DFT results

* decomposition of adsorbed SiI2N(C(CH3)(NCH3))(CH3) to adsorbed Me-amd and SiI2 on Ni-terminated δ-phase Ni2Si(100) (lattice parameters b < a < c), Me-amd: N,N'-dimethylacetamidinate: harmonic transition-state theory on rev-vdW-DF2 (remark: this method missed its lab check on barriers; the barrier may be too low, as DFT didn't follow the whole path) log10(k1/s⁻¹), forward step, T = 200 °C 11.1, log10(k1/s⁻¹), forward step, T = 300 °C 11.4, log10(k1/s⁻¹), forward step, T = 400 °C 11.7